Calculated properties

At the HSE level, an interstitial Ag atom in YAG (yttrium aluminium garnet) in Ia-3d (remark: the guest may have taken a host atom's site; this charge state isn't settled) shows an Ag–O nearest-neighbour bond length for charge -1 of 2.35 angstrom.

According to r²SCAN, an Ag dopant on a Pb site in macedonite (lead titanium oxide) has an Ag–O nearest-neighbour bond length for charge +1 of 1.98 angstrom, an off-center displacement of Ag (charge state +1) of 1.26 angstrom, an Ag–O nearest-neighbour bond length for charge 0 of 2.19 angstrom and an off-center displacement of Ag (charge state 0) of 0.62 angstrom.